Calculated properties

| Crystal | Symmetry | System | experimental value | Theory | Remark | Formation energy [eV/atom] |
|---|---|---|---|---|---|---|
| HAlO₂ | #205 | - | HAlO2 (boehmite, Cmcm): formation enthalpy -990.4 kJ/mol, or -2.566 eV/atom (298.15 K) | r2SCAN meta-GGA | doubtful: it includes the strain energy of another functional's geometry | -2.36 |
| CuAl | #12 | - | CuAl (η2, C2/m): formation enthalpy -39.9 kJ/mol, or -0.207 eV/atom | AM05 | doubtful: it includes the strain energy of another functional's geometry | -0.14 |
| Li2PdO2 | Immm | - | - | DFT (PBE) | - | -1.37 |
| BiSbS₃ | #8 | 2D sheet, thickness 1 layer | - | PET-MAD-S 1.6+D3(BJ) (machine-learned potential) | - | -0.36 |